crystal & case & theory & remark & result \\
\hline
clean hexagonal 4H-SiC(11$\bar{2}$0) & Cl atom (bonded to Si of the surface) of reacted SiCl4 (split into Cl3Si (on C and Si) and Cl (on Si)), areal coverage of 0.93 per square nanometer & HSE06 ΔSCF on r²SCAN+rVV10 geometries & its lab check passed, but had no case like this; other products may be lower & core-level Cl 2p3/2 binding energy (from the vacuum level of the adsorbate-free surface, calibrated to one measured line) 204.17 eV \\
structurally distorted (100)-oriented cubic TaN with a bare surface & Cl atom (bonded to Si) of intact adsorbed SiCl4, areal coverage of 0.65 per square nanometer & PBEsol ΔSCF on r²SCAN+rVV10 geometries & its lab check passed, but had no case like this; the thin slab distorts; the surface is metastable, as it has a lower form; partly dissociated, with a bond stretched by over 18%; the slab is probably too thin, so it may be 0.4 eV off; at best metastable, as a reacted form is lower & core-level Cl 2p3/2 binding energy (from the Fermi level, calibrated to one measured line) 199.66 eV \\